{"formula": "clean (100) surface of TiN", "case": "reaction C2F3O2* → C2F3O* + O* at a full inhibitor layer of CF3COOH (bound by CF3COOH → C2O2F3* + ½ H2; 5.6 per nm²), cell footprint 1.78 nm²", "xc": "transition-state theory on r2SCAN+rVV10", "remark": "this method missed its lab check on layers' densities and losses; faster ways of decomposing weren't searched; the loss may only thin the layer; the product can fall back, so it assumes a further step that takes 1 s; the products may lie far above their lowest places; with estimated vibrations", "common logarithm of the net per-site reaction rate in s⁻¹ at 150 °C, competition from other reactions ignored": -28.1, "common logarithm of the net per-site reaction rate in s⁻¹ at 250 °C, competition from other reactions ignored": -22.8, "common logarithm of the net per-site reaction rate in s⁻¹ at 350 °C, competition from other reactions ignored": -19.2, "common logarithm of the net per-site reaction rate in s⁻¹ at 450 °C, competition from other reactions ignored": -16.5}
{"formula": "clean (111) facet of Cu", "case": "reaction [C6H6N]* + TiI4 → I* + [C6H6N]TiI3 at a full inhibitor layer of aniline (bound by aniline → C6H6N* + ½ H2; 5.4 per nm²), 1.48 nm² surface unit cell, gas-phase pressure of 10 Pa", "xc": "transition-state theory on optB88-vdW//r2SCAN+rVV10", "remark": "not checked against measurements; a lower path may exist; from a constrained structure, not a true saddle; the final products' energy is unknown; with estimated vibrations", "common logarithm of the net per-site reaction rate in s⁻¹ at 250 °C, competition from other reactions ignored": -56.9, "common logarithm of the net per-site reaction rate in s⁻¹ at 400 °C, competition from other reactions ignored": -44.4, "common logarithm of the net per-site reaction rate in s⁻¹ at 550 °C, competition from other reactions ignored": -36.4}
{"formula": "bare W(110)", "case": "reaction HfCp(OMe)3 → C8H13HfO3* + H* (by C-H scission; HfCp(OMe)3 = (cyclopentadienyl)trimethoxohafnium) at a full inhibitor layer of aniline (bound by aniline → C6H6N* + ½ H2; 2.7 per nm²), 1.48 nm² cell, gas at 10 Pa", "xc": "transition-state theory on rev-vdW-DF2//r2SCAN+rVV10", "remark": "not checked against measurements; assumes that the H is carried off; with estimated vibrations", "common logarithm of the net per-site reaction rate in s⁻¹ at 150 °C, competition from other reactions ignored": -10.5, "common logarithm of the net per-site reaction rate in s⁻¹ at 250 °C, competition from other reactions ignored": -10.0, "common logarithm of the net per-site reaction rate in s⁻¹ at 350 °C, competition from other reactions ignored": -9.5}
{"formula": "a-HfO₂ (6.7 OH/nm²)", "case": "reaction O-H* + Hf(NMe2)4 → O-Hf(NMe2)3* + HNMe2 (Hf(NMe2)4 = tetrakis(dimethylamido)hafnium) at a full inhibitor layer of imidazole (bound by imidazole + OH* → C3H3N2* + H2O; 3.3 per nm²), less one molecule per cell,, 1.19 nm² surface unit cell, gas-phase pressure of 10 Pa", "xc": "transition-state theory on HSE06-D3(BJ)//r2SCAN+rVV10", "remark": "not checked against measurements; from a constrained structure, not a true saddle; one patch of a glass that a learned potential made; with estimated vibrations", "common logarithm of the net per-site reaction rate in s⁻¹ at 150 °C, competition from other reactions ignored": 4.1, "common logarithm of the net per-site reaction rate in s⁻¹ at 250 °C, competition from other reactions ignored": 4.1, "common logarithm of the net per-site reaction rate in s⁻¹ at 350 °C, competition from other reactions ignored": 3.8}
{"formula": "methyl-functionalized amorphous SiO₂ (model of SiOCH) with 2.8 Si-CH₃/nm² and 1.4 OH/nm²", "case": "reaction O-H* + Si(nBu)(OH)3 → O-Si(nBu)(OH)2* + H2O (Si(nBu)(OH)3 = butyltrihydroxysilane), 1.45 nm² surface unit cell, gas-phase pressure of 10 Pa", "xc": "transition-state theory on optB88-vdW//r2SCAN+rVV10", "remark": "r2SCAN+rVV10 missed its lab check on sticking probabilities; one patch of a glass that a learned potential made; the slab may have a lower form", "common logarithm of the net per-site reaction rate in s⁻¹ at 150 °C, competition from other reactions ignored": -5.9, "common logarithm of the net per-site reaction rate in s⁻¹ at 250 °C, competition from other reactions ignored": -5.5, "common logarithm of the net per-site reaction rate in s⁻¹ at 350 °C, competition from other reactions ignored": -5.2, "common logarithm of the net per-site reaction rate in s⁻¹ at 450 °C, competition from other reactions ignored": -5.0}
{"formula": "bare Ru(0001)", "case": "reaction HfCp2Me2 → C12H15Hf* + H* (by C-H scission; HfCp2Me2 = bis(cyclopentadienyl)dimethylhafnium) at a full inhibitor layer of (dimethylamino)trimethylsilane (bound by SiMe3(NMe2) → SiC5H14N* + ½ H2; 1.9 per nm²), less one molecule per cell,, 1.57 nm² cell, gas at 10 Pa", "xc": "transition-state theory on rev-vdW-DF2//r2SCAN+rVV10", "remark": "not checked against measurements; an unconfirmed saddle; no path to this product was searched; the inhibitors move aside, over an unknown barrier; with estimated vibrations", "common logarithm of the net per-site reaction rate in s⁻¹ at 150 °C, competition from other reactions ignored": 4.1, "common logarithm of the net per-site reaction rate in s⁻¹ at 250 °C, competition from other reactions ignored": 4.1, "common logarithm of the net per-site reaction rate in s⁻¹ at 350 °C, competition from other reactions ignored": 4.1}
{"formula": "clean (110) facet of Mo", "case": "reaction MoO2Cl2 → MoO2Cl* + Cl* at a full inhibitor layer of (dimethylamino)dimethyl(3,3,3-trifluoropropyl)silane (bound by SiMe2(C2H4CF3)(NMe2) → SiC7H15NF3* + ½ H2; 2.0 per nm²), less one molecule per cell,, 1.54 nm² surface unit cell, gas-phase pressure of 10 Pa", "xc": "transition-state theory on r2SCAN+rVV10", "remark": "not checked against measurements; the product can fall back, so it assumes a further step that takes 1 s; with estimated vibrations", "common logarithm of the net per-site reaction rate in s⁻¹ at 250 °C, competition from other reactions ignored": -1.2, "common logarithm of the net per-site reaction rate in s⁻¹ at 400 °C, competition from other reactions ignored": -0.9, "common logarithm of the net per-site reaction rate in s⁻¹ at 550 °C, competition from other reactions ignored": -0.7}
{"formula": "β-Si3N4(0001) with 6.0 OH and 6.0 NH per nm², carrying the product of Mo(cht)(CO)3 → Mo(cht)(CO)2* + CO", "case": "reaction Mo(cht)(CO)2* + H2 → MoH(CO)2(cht·H)*, 1.50 nm² surface unit cell, gas-phase pressure of 10 Pa", "xc": "transition-state theory on r2SCAN+rVV10", "remark": "not checked against measurements; an approximate top, which may be no true saddle; the precursor's own reaction is doubtful; the product can fall back, so it assumes a further step that takes 1 s; the slab has a lower form; with estimated vibrations", "common logarithm of the net per-site reaction rate in s⁻¹ at 150 °C, competition from other reactions ignored": -22.4, "common logarithm of the net per-site reaction rate in s⁻¹ at 250 °C, competition from other reactions ignored": -20.3, "common logarithm of the net per-site reaction rate in s⁻¹ at 350 °C, competition from other reactions ignored": -18.8, "common logarithm of the net per-site reaction rate in s⁻¹ at 450 °C, competition from other reactions ignored": -17.8}
{"formula": "rutile SnO₂(110) bearing 4.7 on-top (terminal) OH and 4.7 bridging OH per square nanometre", "case": "reaction O-[C3H9Si]* + HfCl4 → O-HfCl3* + [C3H9Si]Cl at a full inhibitor layer of (dimethylamino)trimethylsilane (bound by SiMe3(NMe2) + H* → SiC3H9* + C2H7N; 2.3 per nm²), 1.29 nm² surface unit cell, gas-phase pressure of 10 Pa", "xc": "transition-state theory on r2SCAN+rVV10", "remark": "not checked against measurements; from a constrained structure, not a true saddle; sensitive to the slab's thickness; the top may be a constrained point on the way into the layer; with estimated vibrations", "common logarithm of the net per-site reaction rate in s⁻¹ at 150 °C, competition from other reactions ignored": -12.1, "common logarithm of the net per-site reaction rate in s⁻¹ at 250 °C, competition from other reactions ignored": -10.0, "common logarithm of the net per-site reaction rate in s⁻¹ at 350 °C, competition from other reactions ignored": -8.6}
{"formula": "a-Ta₂O₅ (4.7 OH/nm²)", "case": "reaction MoCl5 → MoCl4* + Cl* at a full inhibitor layer of acetylacetone (enol) (bound by Hacac + OH* → C5H7O2* + H2O; 3.1 per nm²), 1.27 nm² surface unit cell, gas-phase pressure of 10 Pa", "xc": "transition-state theory on rev-vdW-DF2//r2SCAN+rVV10", "remark": "not checked against measurements; a product has no bond to the surface, and might desorb; a surface atom is drawn up, over an unknown barrier; from a constrained structure, not a true saddle; one patch of a glass that a learned potential made; other bonds change too; the product can fall back, so it assumes a further step that takes 1 s; the slab has a lower form; with estimated vibrations", "common logarithm of the net per-site reaction rate in s⁻¹ at 250 °C, competition from other reactions ignored": 1.5, "common logarithm of the net per-site reaction rate in s⁻¹ at 400 °C, competition from other reactions ignored": 1.1, "common logarithm of the net per-site reaction rate in s⁻¹ at 550 °C, competition from other reactions ignored": -0.5}
{"formula": "clean (0001) facet of Co", "case": "reaction MoCl5 → MoCl5* (between the inhibitors) at a full inhibitor layer of butanal (bound by butanal → C4H7O* + ½ H2; 6.1 per nm²), less one molecule per cell,, 1.47 nm² surface unit cell, gas-phase pressure of 10 Pa", "xc": "transition-state theory on rev-vdW-DF2//r2SCAN+rVV10", "remark": "not checked against measurements; from a constrained structure, not a true saddle; the adsorbed precursor is ionized, so this holds only at about one per cell; the inhibitors move aside, over an unknown barrier; the product can fall back, so it assumes a further step that takes 1 s; the reference layer relaxed to a lower form; the top may be a constrained point on the way into the layer; with estimated vibrations", "common logarithm of the net per-site reaction rate in s⁻¹ at 250 °C, competition from other reactions ignored": -5.7, "common logarithm of the net per-site reaction rate in s⁻¹ at 400 °C, competition from other reactions ignored": -7.6, "common logarithm of the net per-site reaction rate in s⁻¹ at 550 °C, competition from other reactions ignored": -8.7}